DFT results

r2SCAN gives the (001) surface of Sr2ReO4 (P4/n) an E_vac − E_VBM of 4.0 eV.

r2SCAN+rVV10 gives a (0001)-oriented rhombohedral AlGeSe surface (R3̄m, No. 166) an E_vac − E_VBM of 4.5 eV.

r2SCAN+rVV10 gives the (010) surface of CsNdHgPo3 (Cmcm) (remark: 4f levels left out) an E_vac − E_VBM of 2.9 eV.

r2SCAN+rVV10 predicts that a (001)-oriented monoclinic Cs₂BaTiSe₅ surface (P2₁, No. 4) has an E_vac − E_VBM of 3.1 eV.